DFT results

α-Al2O3, iron-on-aluminum substitution, net magnetization 4 μB (q = -1), 3 μB (q = -2) by DD-r2SCAN -> generalized coordinate change ΔQ, charge states -1/-2 1.54 amu^½ Å, peak atomic displacement for the -1/-2 charge-state pair 0.13 Å
gaseous WF3Cl, name: chlorotrifluorotungsten by ωB97M-V//ωB97X-D3(BJ) (remark: a ground state's spin is unsure) -> E(triplet) − E(singlet) 0.14 eV